Simulation summary

formula  space group  case  functional  remark  result
ScTi5  P-62m  on the lattice of ScHf5  GGA-PBEsol  -  density of states N(E) averaged over approximately E$_{F}$ ± 0.2 eV 1.547 states/eV per atom; unscreened plasma energy averaged over polarisation directions 2.371 eV; ħω_p,ab 2.560 eV; ħω_p,c 1.939 eV; product of resistivity and electron mean free path, averaged over directions 15.85 10⁻¹⁶ Ω m²; ab-plane ρ × λ 14.35 10⁻¹⁶ Ω m²
AlIrPt$_{2}$Co$_{2}$  P4mm, no. 99  at the lattice parameters of Co$_{2}$Pt$_{2}$NiAl  r²SCAN  -  density of states N(E) averaged over approximately E$_{F}$ ± 0.2 eV 0.773 states/eV per atom; spin polarization around the Fermi energy -42.75 %; highest spin moment of any atom 2.118 Bohr magnetons
HfTiGe  P4/nmm, no. 129  -  DFT-LDA  doubtful: the average over energy may be far from the value at the Fermi level itself, and can even change the other way  density of states N(E) averaged over approximately E$_{F}$ ± 0.2 eV 0.845 states/eV per atom
MgNi$_{2}$Nb  P4/mmm, no. 123  -  r²SCAN  -  density of states N(E) averaged over approximately E$_{F}$ ± 0.2 eV 0.587 states/eV per atom; mean Fermi speed 3.809 10⁵ m/s; unscreened plasma energy averaged over polarisation directions 4.445 eV; ħω_p,ab 4.588 eV; ħω_p,c 4.144 eV; product of resistivity and electron mean free path, averaged over directions 12.63 10⁻¹⁶ Ω m²